Calculated properties

r2SCAN gives Na₂O₆PtRh₂ (space group C2/m) an electron band mass of 1.40 m_0.

r2SCAN+rVV10 gives BaSb (space group P-62m) an in-plane (ab) electron effective mass of 1.7 m_0 and a c-axis electron effective mass of 0.081 m_0.

r2SCAN predicts that Li₄O₆ (space group Cc) has a density of states at the Fermi level of 0.30 per eV per atom.

r2SCAN gives Ba₂Cu₆P₅ (space group I4/mmm) a per-atom electron population of the occupied Ba(5p) states of 6.0, an occupied Ba 5p band center relative to the Fermi level of -13.47 eV, a per-atom electron population of the occupied Cu(3d) states of 9.7, an occupied Cu 3d band center relative to the Fermi level of -3.38 eV, a per-atom electron population of the occupied P(3p) states of 4.3 and an occupied P 3p band center relative to the Fermi level of -3.32 eV.

r2SCAN predicts that La₃RhSn₂ (space group Pnma) has a Drude plasma frequency of 0.75 eV, a root-mean-square Fermi velocity of 2.29 ×10⁵ m/s, a ρ·λ of 212 ×10⁻¹⁶ Ω m², a ħω_p,min of 0.46 eV, a maximum plasma frequency of 1.00 eV and a resistivity–mean free path product along the best axis of 131 ×10⁻¹⁶ Ω m².

r2SCAN gives GeRuTi (space group Ima2) a nearest-neighbour bond length d(Ru–Ge) of 2.44 Å and a nearest-neighbour bond length d(Ti–Ge) of 2.63 Å.

r2SCAN predicts that MgPd₂Zr₂ (space group P4₂/mnm) has a nearest-neighbour bond length d(Zr–Pd) of 2.74 Å and a nearest-neighbour bond length d(Mg–Pd) of 2.98 Å.

r2SCAN gives Ca₃Li₄N₆Si₂ (space group C2/m) an electron m* (∥ b) of 0.34 m_0, an effective mass of electrons at an angle of 6° to the normal of the ab plane of 1.2 m_0 and an electron effective mass in a direction tilted 6 degrees from the a axis of 3.1 m_0.

r2SCAN+U gives CaBiCrO5 (space group Pbca) an electric field gradient Vzz at Ca of -1.23 ×10²¹ V/m², a η of the EFG at Ca of 0.70, a size of the Ca NMR quadrupolar coupling CQ of 1.21 MHz, a highest zero-field quadrupole resonance frequency of the Ca nuclei of 0.247 MHz, an electric field gradient Vzz at Bi of -60.4 ×10²¹ V/m² and a η of the EFG at Bi of 0.36.

r2SCAN gives GePdSc (space group Pnma) a V/N of 17.2 Å³ per atom.

r2SCAN+rVV10 gives As₃RbSn₃ (space group Pnma) a Bader volume averaged over Rb sites of 28.8 Å^3, a Bader volume averaged over Sn sites of 27.1 Å^3 and a Bader volume averaged over As sites of 33.2 Å^3.

r2SCAN gives BaO₆PdSe₂ (space group C2/c) a B/G of 3.08, a P-wave velocity VP of 3.55 km/s, a S-wave velocity VS of 1.69 km/s, a mean acoustic wave velocity of 1.90 km/s, a Debye temperature θD of 219 K and an amorphous limit of the lattice thermal conductivity of 0.58 W/mK.